Relaxed structures from a DFT study of the aqueous equilibrium [Ca(C6H6O7)(H2O)5] ⇌ [Ca(C6H5O7)(H2O)5]⁻ + H⁺; ligand, in any protonation state: citrate

They can include metastable forms and fragments. Learned potentials proposed many of the starting structures.

A dissolved species (6 C, 1 Ca, 20 H and 14 O atoms, singlet), relaxed in B3LYP-D4 in a continuum of water:
41
pbc="F F F"
Ca 0.901 -1.179 1.43
O -0.46 3.361 -1.154
C -1.003 2.169 -1.712
C 0.144 1.336 -2.307
C 1.142 0.788 -1.294
O 0.723 0.56 -0.125
O 2.316 0.539 -1.686
C -1.995 2.604 -2.826
C -2.528 1.573 -3.809
O -2.682 1.851 -4.993
O -2.875 0.381 -3.361
C -1.763 1.421 -0.584
O -2.323 0.32 -0.89
O -1.823 1.968 0.539
H 0.668 1.946 -3.057
H -0.257 0.457 -2.836
H -2.877 3.072 -2.354
H -1.499 3.382 -3.421
O 2.176 -3.226 2.075
O -0.357 0.695 2.524
O -0.17 -2.255 3.401
O 3.188 -1.062 0.311
O 0.865 -2.56 -0.631
O 2.402 -0.176 3.104
O -1.458 -1.676 0.787
H -0.764 3.37 -0.225
H -2.664 0.272 -2.361
H 3.036 -3.262 1.627
H 2.37 -3.425 3.004
H -0.934 1.153 1.872
H -0.931 0.5 3.278
H 0.369 -2.653 4.101
H -0.895 -1.809 3.865
H 2.998 -0.438 -0.442
H 3.884 -0.631 0.828
H 0.121 -3.161 -0.783
H 1.651 -3.043 -0.926
H 3.204 -0.637 3.394
H 2.026 0.209 3.911
H -1.851 -0.989 0.195
H -2.073 -1.746 1.531

A dissolved species (6 C, 1 Ca, 18 H and 13 O atoms, singlet), relaxed in B3LYP-D4 in a continuum of water:
38
pbc="F F F"
Ca -0.327 -0.376 -2.013
O 0.977 2.458 2.686
C 0.317 1.358 2.077
C 1.283 0.144 2.147
C 0.789 -1.163 1.532
O 1.452 -1.666 0.586
O -0.264 -1.702 2.005
C -1.061 1.153 2.754
C -1.006 0.608 4.166
O -1.126 1.312 5.161
O -0.835 -0.698 4.288
C 0.055 1.673 0.582
O -0.597 0.802 -0.054
O 0.523 2.734 0.107
H 2.216 0.438 1.651
H 1.519 -0.043 3.207
H -1.657 0.467 2.141
H -1.565 2.128 2.779
O 0.58 -2.667 -1.819
O 2.05 0.011 -1.44
O -1.806 -1.702 -0.469
O 0.431 -0.581 -4.301
O -0.099 2.012 -2.599
O -2.424 -0.454 -3.155
H 0.901 -2.599 -0.889
H 0.171 2.448 -1.759
H 2.11 -0.558 -0.634
H 1.286 -0.218 -4.582
H -2.019 -2.611 -0.729
H -2.622 -0.028 -4.003
H 1.161 3.087 1.961
H -3.28 -0.568 -2.713
H 0.33 -1.404 -4.804
H 1.368 -2.878 -2.343
H -1.398 -1.786 0.42
H 0.514 2.337 -3.276
H 2.729 -0.326 -2.043
H -0.675 -1.145 3.375

A dissolved species (6 C, 1 Ca, 16 H and 12 O atoms, singlet), relaxed in B3LYP-D4 in a continuum of water:
35
pbc="F F F"
Ca -0.37 1.536 -0.396
O -0.255 -0.961 -0.744
C 0.213 -1.647 0.422
C 1.748 -1.624 0.38
C 2.463 -0.271 0.293
O 1.777 0.799 0.269
O 3.715 -0.303 0.253
C -0.304 -3.107 0.335
C 0.322 -4.172 1.225
O 0.496 -3.896 2.499
O 0.616 -5.275 0.777
C -0.338 -0.925 1.688
O -0.89 0.189 1.546
O -0.191 -1.514 2.8
H 2.073 -2.22 -0.488
H 2.146 -2.133 1.27
H -0.163 -3.439 -0.701
H -1.389 -3.115 0.542
O -2.686 0.896 -0.817
O 1.501 3.229 -0.82
O -0.57 3.068 1.472
O -1.44 3.464 -1.528
O 0.134 1.098 -2.746
H 0.055 0.188 -3.071
H -0.957 4.304 -1.546
H -3.205 0.392 -0.171
H 1.781 3.393 -1.734
H -0.908 2.808 2.343
H -2.353 3.706 -1.307
H -1.174 -1.218 -0.923
H 2.105 2.533 -0.487
H -3.329 1.44 -1.297
H -0.188 1.658 -3.47
H -0.662 4.031 1.43
H 0.225 -2.911 2.701

A dissolved species (6 C, 1 Ca, 18 H and 13 O atoms, singlet), relaxed in B3LYP-D4 in a continuum of water:
38
pbc="F F F"
Ca -0.02 -1.991 -0.884
O 2.335 2.176 1.061
C 0.964 2.556 1.025
C 0.205 1.578 1.96
C -1.304 1.51 1.833
O -1.976 2.628 1.813
O -1.9 0.426 1.785
C 0.464 2.573 -0.434
C 0.49 1.266 -1.223
O 0.776 0.179 -0.643
O 0.189 1.351 -2.447
C 0.861 4.016 1.558
O -0.299 4.458 1.839
O 1.921 4.663 1.658
H 0.6 0.573 1.795
H 0.421 1.854 3.006
H 1.065 3.307 -0.994
H -0.572 2.942 -0.477
O -1.482 -3.895 -0.88
O 1.208 -3.542 -2.32
O -0.496 -1.922 1.518
O 2.042 -2.639 0.249
O -2.189 -0.803 -0.784
O -0.276 -1.167 -3.181
H 2.821 3.01 1.224
H -1.319 3.457 1.83
H -2.312 -3.999 -0.39
H -1.301 -4.761 -1.278
H 1.593 -4.381 -2.022
H 0.933 -3.696 -3.237
H -0.962 -2.656 1.945
H -1.009 -1.111 1.748
H 2.888 -2.708 -0.22
H 2.254 -2.239 1.106
H -2.316 -0.328 0.06
H -3.027 -1.259 -0.952
H -0.128 -0.188 -3.035
H -1.141 -1.238 -3.612

A dissolved species with 12 outer waters (6 C, 1 Ca, 40 H and 24 O atoms, singlet), relaxed in B3LYP-D4 in a continuum of water:
71
pbc="F F F"
Ca -0.13 0.971 -0.646
O -0.159 -1.547 -0.974
C 0.152 -2.253 0.221
C 1.684 -2.36 0.301
C 2.434 -1.037 0.249
O 1.785 0.035 0.418
O 3.682 -1.068 0.068
C -0.481 -3.67 0.132
C 0.007 -4.764 1.069
O 0.126 -4.486 2.353
O 0.237 -5.894 0.658
C -0.438 -1.474 1.432
O -0.988 -0.371 1.214
O -0.346 -2.013 2.575
H 2.035 -3.002 -0.52
H 1.986 -2.853 1.238
H -0.317 -4.035 -0.89
H -1.571 -3.588 0.282
O -2.568 0.96 -0.902
O 1.843 2.417 -1.306
O -0.263 2.576 1.217
O -0.917 3.14 -1.853
O 0.074 0.434 -3.057
H 0.603 -0.345 -3.286
H -0.54 3.896 -1.35
H -3.058 0.259 -0.418
H 1.825 2.627 -2.257
H -1.028 2.456 1.821
H -1.878 3.26 -1.835
H -1.066 -1.799 -1.305
H 2.758 2.075 -1.12
H -2.795 0.811 -1.843
H 0.439 1.188 -3.579
H -0.203 3.519 0.976
H -0.057 -3.491 2.532
O -2.606 0.104 -3.567
H -2.921 0.351 -4.448
H -1.629 0.237 -3.569
O 4.358 1.531 -0.725
H 4.476 2.083 0.082
H 4.187 0.617 -0.392
O -2.242 -1.072 4.332
H -2.346 -0.139 4.06
H -1.476 -1.381 3.79
O -2.595 -2.174 -1.936
H -3.169 -1.895 -1.186
H -2.711 -1.468 -2.607
O 4.993 -3.458 -0.123
H 4.518 -2.591 -0.065
H 5.899 -3.227 -0.373
O -3.887 -2.404 2.575
H -4.763 -2.545 2.964
H -3.37 -1.915 3.264
O 0.818 2.874 -3.951
H 0.06 3.181 -3.404
H 0.733 3.302 -4.816
O -2.244 1.396 2.789
H -1.849 0.67 2.238
H -3.14 1.52 2.441
O 0.722 4.714 -0.285
H 1.122 5.573 -0.485
H 1.355 4.027 -0.601
O 4.408 3.152 1.555
H 3.561 2.773 1.909
H 4.187 4.057 1.288
O -4.047 -1.127 0.19
H -4.995 -1.02 0.022
H -3.983 -1.57 1.078
O 2.176 1.853 2.415
H 1.325 2.276 2.175
H 2.211 1.123 1.755

A dissolved species with 12 outer waters (6 C, 1 Ca, 42 H and 25 O atoms, singlet), relaxed in B3LYP-D4 in a continuum of water:
74
pbc="F F F"
Ca 0.284 -1.907 -0.47
O 3.296 2.254 0.484
C 2.13 2.598 1.23
C 2.001 1.558 2.374
C 0.677 1.458 3.102
O 0.089 2.557 3.497
O 0.172 0.363 3.368
C 0.928 2.673 0.267
C 0.674 1.423 -0.566
O 0.905 0.297 -0.056
O 0.205 1.581 -1.735
C 2.35 4.024 1.807
O 1.488 4.45 2.646
O 3.338 4.662 1.404
H 2.223 0.567 1.969
H 2.762 1.786 3.14
H 1.072 3.526 -0.409
H 0.002 2.872 0.828
O -1.102 -3.886 -0.035
O 1.086 -3.736 -2.017
O -0.015 -1.974 1.975
O 2.578 -2.284 0.198
O -1.968 -0.927 -0.404
O 0.24 -0.928 -2.71
H 3.853 3.059 0.478
H 0.625 3.394 3.183
H -1.849 -3.681 0.557
H -1.487 -4.252 -0.855
H 1.607 -4.435 -1.592
H 1.685 -3.325 -2.691
H -0.929 -2.223 2.207
H 0.15 -1.125 2.45
H 3.22 -1.535 0.259
H 2.627 -2.756 1.058
H -2.101 -0.006 -0.06
H -2.58 -0.993 -1.18
H 0.132 0.04 -2.508
H -0.495 -1.216 -3.298
O 2.476 -2.128 -3.705
H 2.411 -2.277 -4.66
H 1.727 -1.524 -3.482
O -2.352 4.086 0.215
H -1.765 4.678 0.74
H -1.946 4.054 -0.683
O -2.658 1.405 0.732
H -2.477 2.373 0.66
H -2.656 1.159 1.682
O -0.711 5.841 1.63
H 0.079 5.393 2.005
H -1.149 6.251 2.391
O -1.776 -2.146 -4.152
H -1.811 -2.228 -5.117
H -1.68 -3.066 -3.795
O 4.413 -0.261 0.338
H 4.02 0.641 0.384
H 4.968 -0.254 -0.457
O -2.851 -2.321 1.746
H -3.783 -2.585 1.756
H -2.708 -1.807 0.91
O -1.16 3.848 -2.287
H -0.634 3.02 -2.129
H -1.8 3.616 -2.975
O -2.623 0.154 3.247
H -1.66 0.231 3.418
H -2.726 -0.728 2.832
O -1.398 -4.486 -2.812
H -0.432 -4.355 -2.65
H -1.483 -5.353 -3.237
O 2.149 -3.542 2.657
H 1.958 -4.488 2.563
H 1.282 -3.091 2.534
O -3.65 -1.009 -2.545
H -4.393 -1.621 -2.427
H -3.07 -1.433 -3.223

A dissolved species with 12 outer waters (6 C, 1 Ca, 44 H and 26 O atoms, singlet), relaxed in B3LYP-D4 in a continuum of water:
77
pbc="F F F"
Ca -0.407 -1.053 -0.444
O 2.371 3.787 1.411
C 0.979 3.926 1.15
C 0.264 3.057 2.209
C -1.215 2.758 2.007
O -1.953 3.652 1.472
O -1.665 1.657 2.406
C 0.692 3.548 -0.324
C 0.988 2.095 -0.676
O 0.294 1.202 -0.121
O 1.879 1.864 -1.548
C 0.632 5.428 1.294
O -0.632 5.758 1.319
O 1.528 6.26 1.342
H 0.802 2.105 2.278
H 0.362 3.552 3.189
H 1.293 4.21 -0.961
H -0.368 3.727 -0.552
O -1.222 -3.154 0.621
O 0.357 -3.082 -2.006
O -0.184 -0.617 2.196
O 1.892 -1.751 0.211
O -2.481 -0.055 0.381
O 0.404 -0.194 -2.67
H 2.783 4.663 1.291
H -1.253 4.911 1.341
H -0.506 -3.824 0.579
H -2.001 -3.513 0.139
H 0.601 -3.838 -1.443
H 1.19 -2.83 -2.468
H -0.707 -1.286 2.694
H -0.645 0.241 2.36
H 2.539 -1.336 -0.416
H 2.174 -1.43 1.097
H -2.363 0.581 1.115
H -3.27 -0.592 0.619
H 0.986 0.562 -2.434
H 0.991 -0.797 -3.163
O -2.305 -1.436 -2.049
H -2.713 -0.559 -2.252
H -2.051 -1.841 -2.91
O -3.216 1.094 -2.577
H -3.364 1.716 -1.824
H -3.986 1.209 -3.153
O 3.511 -0.35 -1.467
H 2.935 0.453 -1.495
H 4.327 -0.068 -0.984
O -1.333 -2.959 -4.139
H -1.89 -3.741 -4.272
H -0.709 -3.203 -3.413
O -3.568 -3.424 -0.752
H -3.216 -2.704 -1.339
H -3.963 -4.09 -1.333
O -4.64 -1.663 1.056
H -5.485 -1.305 0.748
H -4.421 -2.385 0.421
O 1.212 -4.414 0.323
H 1.76 -5.037 0.821
H 1.66 -3.535 0.37
O 2.405 -0.634 2.687
H 2.633 -1.15 3.473
H 1.408 -0.581 2.662
O 3.945 1.544 1.99
H 3.351 0.808 2.265
H 3.355 2.292 1.757
O -3.709 2.953 -0.565
H -4.554 2.74 -0.141
H -3.098 3.148 0.183
O 5.579 0.633 0.025
H 6.165 -0.016 0.444
H 5.009 0.981 0.761
O 2.482 -2.006 -3.346
H 3.039 -2.327 -4.069
H 3.055 -1.462 -2.754
O -1.771 -2.631 3.235
H -1.641 -2.964 2.313
H -1.328 -3.277 3.805
